Calculations on double perovskite La₂FeCoO₆(112̄0) [#148] (thickness t = 5.4 Å) with PBEsol+SOC (remark: doubtful: it includes the strain energy of another functional's geometry) yield an E_surf of 1.08 J/m².

Calculations on Cu₂CdSiTe₄ [#31] with SevenNet-l3i5+D3(BJ) (machine-learned potential) yield a bulk elastic modulus of 54 GPa.

With DFT (PBEsol), we obtain for AuSn(110) [#123] (thickness t = 4.9 Å) (remark: doubtful) a vacuum work function of 4.40 eV.

Calculations on Sn₂Ge₆Se₃Te₅ [#6] with PET-MAD-S 1.6 (machine-learned potential) yield a G_Hill of 16.72 GPa, an E_Hill of 41.62 GPa and a Poisson's ratio (Voigt–Reuss–Hill average) of 0.245.

With r2SCAN meta-GGA, we obtain for a neutral Ni-site vacancy (V_Ni) (5-fold site) in Ni₂HfGe₂ [#129] (cell size N_atoms = 40) an average outward breathing displacement of the defect's nearest neighbours of -0.141 Å and a max. displacement of host atoms of 0.164 Å.

With r2SCAN meta-GGA, we obtain for substitutional Se on the I site (Se_I) (3-fold site) in Rb₂NbBr₂I₄ [#12] (1 out of 16) an average DOS within approximately ±0.4 eV of the Fermi level of 0.635 states/eV per atom.

Calculations on neutral antisite Co on the Nb sublattice (Co_Nb) (next to 3 Co, 9 Cu, 1 Nb and 3 Ta) in TaNbCo₂Cu₂ [#8] (cell size N_atoms = 36) with r2SCAN meta-GGA yield an average DOS within approximately ±0.4 eV of the Fermi level of 1.036 states/eV per atom.

Calculations on a neutral Ga-site vacancy (V_Ga) (site 3 of 3) in Ga₅AlN₅As [#143] (36-site supercell, all Δμ = 0 relative to the elemental phases) with MACE-MPA-0+D3(BJ) (machine-learned potential) yield an E_f of 3.94 eV.

Calculations on the (11-20) surface of Ag2Cu4Al [R3m] (6.8 Å film) with EAM (force field) yield an E_surf of 1.34 J/m².

With HSEsol+SOC, we obtain for CaIrZn₂ [#63] a calculated E_gap of 0.00 eV.

Calculations on a (010) film of Ni₅Si (thickness ≈ 11 Å) with r2SCAN meta-GGA yield a net magnetization of 0.34 μ_B/atom.

With r²SCAN+SOC, we obtain for TiTa2Nb2 [C2/m] an average DOS within approximately ±0.2 eV of the Fermi level of 1.431 states/eV per atom.

Calculations on Ba₄SbTe₂Br(100) [#139] (thickness t = 10.3 Å) with r2SCAN meta-GGA yield an IP of 3.27 eV.

With r2SCAN meta-GGA, we obtain for Ti substituting for In (4-fold site) in Pt3In7 [Im-3m] (1 in 28) an average DOS within approximately ±0.4 eV of the Fermi level of 0.326 states/eV per atom.

Calculations on Li substituting for Pd (next to 3 In and 9 Pd) in Pd2CuIn [P3m1] (5.56% Li) with HSE06 hybrid DFT yield an average DOS within approximately ±0.4 eV of the Fermi level of 0.323 states/eV per atom.

Calculations on the (11-20) surface of GeSi8C [R3m] (7.4 Å film) with DFT (PBEsol) yield an E_surf of 1.13 J/m².

Calculations on a (001) film of FeCo6Ni2 (about 10 Å thick (on the ordered crystal's own axes), with Mn for the outermost Co) with DFT (PBEsol) yield a mean nearest-neighbour (NN) spacing of 2.418 Å, a distance between the outermost atomic planes of 8.983 Å and a substituent–host nearest-neighbor distance in the film of 2.381 Å.

Calculations on a (110) film of LaSc₂Al₃ (film thickness ~12 Å, plane indexed on the ordered lattice, Ga replacing the outermost Al atoms) with DFT (PBEsol) yield a vacuum work function of 3.41 eV.

With HSE06 hybrid DFT, we obtain for Sc₂Zr₃Zn₂(112̄0) [#160] (thickness t = 11.9 Å) an average DOS within approximately ±0.2 eV of the Fermi level of 0.684 states/eV per atom.

Calculations on K₂MgGeS₄ [#5] with DFT (PBEsol) yield a lattice parameter a of 9.668 Å, a unit-cell parameter b of 8.327 Å and a cell length c of 7.018 Å.

Calculations on MgIr₂O₆(001) [#136] (thickness t = 18.5 Å) with r2SCAN meta-GGA yield a vacuum work function of 5.93 eV.

With DFT (PBEsol), we obtain for substitutional Bi on the Sb site (Bi_Sb) (4-fold site) in BaPdAgSb₂ [#67] (1 out of 12) an average DOS within approximately ±0.4 eV of the Fermi level of 0.368 states/eV per atom.

With r2SCAN meta-GGA, we obtain for a neutral Mg-site vacancy (v_Mg) in MgV₂Pd₉ [#123] (48-site supercell, all Δμ = 0 relative to the elemental phases) an E_f of 3.18 eV.

Calculations on substitutional Si on the Bi site (Si_Bi) (site 2 of 3) in nevskite (bismuth monoselenide) (5.56% Si substitution) with HSE06 hybrid DFT yield a calculated occupied-unoccupied gap of 0.000 eV.